* Ga4PN2As in #38: MACE-MPA-0 (machine-learned potential) energy of mixing ΔE_mix (reference states: Ga4P3As and Ga4N3As, both in space group Amm2) 75.55 meV per atom
* Ga4P2NAs in #46: MACE-MPA-0 (machine-learned potential) energy of mixing ΔE_mix (reference states: Ga4P3As and Ga4N3As, both in space group Amm2) 72.71 meV per atom